First-principles data

| Compound | Space group | Case | Method | Remark | Result |
|---|---|---|---|---|---|
| amorphous In-Zn mixed oxide with a molar In-to-Zn ratio of 1:5 | - | O atom (of a hydroxyl; neighbours Zn at 1.98 Å (which has 3 O), Zn at 2.01 Å (5 O), Zn at 2.08 Å (4 O); H at 0.996 Å; 1.0 Å from the defect) at interstitial H (charge -1; as a hydroxyl; nearest metals Zn at 2.4 Å, Zn at 2.4 Å, Zn at 2.4 Å, Zn at 2.6 Å and Zn at 2.7 Å) | LAK ΔSCF on r²SCAN geometries | a learned potential made the glass; metals trap two of the electrons, and in HSE06 such forms are almost never as stable as charge +1; includes a lasting rearrangement of the glass; without the cell's charged background, about 0.2 eV higher per unit of positive charge | ΔBE(O 1s) relative to the O mean in the defect-free film 1.54 eV |
| GeO$_2$/Ge(001) stack (structure 2) | - | O atom (bonded to 2 Ge at 1.75 to 1.76 Å with an angle of 121°; 2.1 Å from the defect's centre; 0.7 Å into the amorphous GeO2 from the interface) at a Ge dangling bond (backed by two O and one Ge) with added F (charge 0; 1.7 Å into the amorphous GeO2 from the interface) in a stack | r²SCAN ΔSCF on HSE06 geometries | atoms' shifts narrowly missed their lab check; one small model of the interface | O 1s core-level shift relative to the same atom in the defect-free structure 0.15 eV |
| amorphous In-Zn oxide (In:Zn = 5:1) | - | hydroxyl's O at interstitial H (charge +1) | HSE06 ΔSCF on r²SCAN geometries | a learned potential made the glass; without the cell's charged background, about 0.2 eV higher per unit of positive charge; some sites include a lasting rearrangement of the glass | site-averaged O 1s CLS (28 sites, site BE minus mean O BE in the defect-free film) 1.55 eV; O 1s BE shift vs. the defect-free film's O mean (lowest of 28 sites) 1.00 eV; O 1s BE shift vs. the defect-free film's O mean (highest of 28 sites) 2.26 eV; O 1s core-level binding energy shift relative to the O average in the defect-free film, averaged over the 6 sites bonded to 2 In and 1 Zn 1.67 eV; O 1s XPS binding-energy shift from the element's average in the defect-free film (mean over the 17 sites 3-fold coordinated by In) 1.54 eV |
| ruthenium (0001) bearing a complete H adlayer in the fcc positions | - | O atom (bonded to C and Si; one of 3 alike) of intact adsorbed (3-aminopropyl)triethoxysilane, coverage 0.63 per nm² | PBEsol ΔSCF on r²SCAN+rVV10 geometries | not checked against measurements; at best metastable, as a reacted form is lower; the hole is probably overscreened in this small cell | core-level O 1s binding-energy shift (relative to O bonded to C and Si in gaseous APTES, after adding the adsorbate-free surface's work function) 0.36 eV |
| amorphous HfO2 on monolayer WSe2 | - | O atom (bonded to 4 Hf at 2.10 to 2.40 Å; 2.5 Å from the defect's centre; 3.1 Å into the amorphous HfO2 from the interface) at an O vacancy (charge 0; 4.2 Å into the amorphous HfO2 from the interface) in a stack | PBEsol ΔSCF on HSE06+D3(BJ) geometries | atoms' shifts narrowly missed their lab check; one small model of the interface | O 1s core-level shift relative to the same atom in the defect-free structure 0.06 eV; O 1s ΔBE, initial-state part (with defect minus without, same atom) 0.15 eV; core-hole screening contribution to the O 1s shift with respect to the same atom in the absence of the defect -0.09 eV |
| amorphous In-Ga-Zn oxide (In:Ga:Zn = 2:3:1) | - | O atom (neighbours Ga at 1.81 Å (which has 4 O), Zn at 1.90 Å (4 O), Zn at 2.00 Å (3 O); 3.02 Å from the defect) at an O vacancy (charge 0; the missing O was bonded to 2 In, 1 Ga and 1 Zn; nearest metals Zn at 1.4 Å, In at 1.8 Å, In at 2.3 Å, Ga at 2.7 Å and Ga at 3.8 Å) | LAK ΔSCF on r²SCAN geometries | not checked against measurements; a learned potential made the glass | ΔBE(O 1s) relative to the O mean in the defect-free film -0.29 eV |
| bixbyite In2O3 | Ia-3 | Al on In's site next to W on In's site, charge +3, on the In site with 6 O at 2.13 to 2.23 Å, atom: O with 1 Al at 2.00 Å, 1 W at 2.09 Å, 2 In at 2.33 to 2.40 Å and 1 O at 2.55 Å, 2.0 Å from the defect | r²SCAN ΔSCF | such values missed their lab check | O 1s core-level binding energy shift from the defect-free crystal 1.36 eV; initial-state term of ΔE$_B$(O 1s) (defective minus perfect crystal) 1.33 eV; ΔE$_B$(O 1s) due to final-state effects (vs. the pristine host) 0.03 eV |
| amorphous Al2O3 on amorphous InGaZn4O7 | - | O atom (bonded to 3 Al at 1.76 to 1.84 Å; 2.2 Å from the defect's centre; 3.6 Å into the amorphous Al2O3 from the interface) at an O vacancy (charge 0; 5.1 Å into the amorphous Al2O3 from the interface) in a stack | HSE06 ΔSCF | atoms' shifts narrowly missed their lab check; one small model of the interface | O 1s core-level shift with respect to the mean binding energy in the interior of a-Al$_2$O$_3$ without the defect 0.22 eV |
| amorphous Ga-Zn mixed oxide with a molar Ga-to-Zn ratio of 1:5 | - | O atom (neighbours Zn at 1.88 Å (which has 4 O), Zn at 1.89 Å (3 O), Zn at 1.95 Å (4 O), Zn at 2.09 Å (5 O); 2.82 Å from the defect) at interstitial H (charge -1; as H on metal; nearest metals Zn at 1.6 Å, Zn at 1.8 Å, Zn at 3.0 Å, Zn at 3.0 Å and Zn at 3.2 Å) | r²SCAN ΔSCF | not checked against measurements; a learned potential made the glass; usually not the lowest form at this charge; without the cell's charged background, about 0.2 eV higher per unit of positive charge | ΔBE(O 1s) relative to the O mean in the defect-free film -0.41 eV |
| amorphous Al$_2$O$_3$ film on amorphous In$_3$GaZn$_2$O$_8$ | - | O atom (bonded to 1 H at 0.98 Å, 1 Zn at 1.97 Å, 1 Ga at 1.98 Å and 1 In at 2.45 Å; bonded to the added H; 1.6 Å into the amorphous In3GaZn2O8 from the interface) at an In vacancy with added 2 H (charge +1; 1.5 Å into the amorphous In3GaZn2O8 from the interface) in a stack | HSE06 ΔSCF | atoms' shifts narrowly missed their lab check; one small model of the interface; includes a wider rearrangement of the stack | O 1s core-level shift relative to the same atom in the defect-free structure 2.38 eV |
| amorphous multicomponent oxide with In, Ga and Zn cations in a mole ratio of 4:2:3 | - | O atom (neighbours Zn at 1.90 Å (which has 4 O), Zn at 1.94 Å (5 O), In at 2.23 Å (5 O); 2.6 Å from the defect) at interstitial H (charge -1; as H on metal; nearest metals Zn at 1.6 Å, In at 2.0 Å, Zn at 2.7 Å, Zn at 2.8 Å and Zn at 3.1 Å) | HSE06 ΔSCF on r²SCAN geometries | not checked against measurements; a learned potential made the glass; usually not the lowest form at this charge; includes a lasting rearrangement of the glass; without the cell's charged background, about 0.2 eV higher per unit of positive charge | ΔBE(O 1s) relative to the O mean in the defect-free film -1.22 eV |
| amorphous multicomponent oxide with In, Ga and Zn cations in a mole ratio of 1:2:1 | - | O atom (of a hydroxyl; neighbours In at 2.17 Å (which has 6 O), In at 2.21 Å (6 O), In at 2.63 Å (5 O); H at 0.972 Å; 0.97 Å from the defect) at an O vacancy with two H 2.2 and 4.7 Å away (charge +2; as one H on metal and a hydroxyl; the missing O was bonded to 2 In, 1 Ga and 1 Zn; the metals nearest to the vacant site are Zn at 2.0 Å, Ga at 2.1 Å, In at 2.5 Å, In at 2.9 Å and Ga at 3.2 Å) | r²SCAN ΔSCF | a learned potential made the glass; without the cell's charged background, about 0.2 eV higher per unit of positive charge | ΔBE(O 1s) relative to the O mean in the defect-free film 1.40 eV |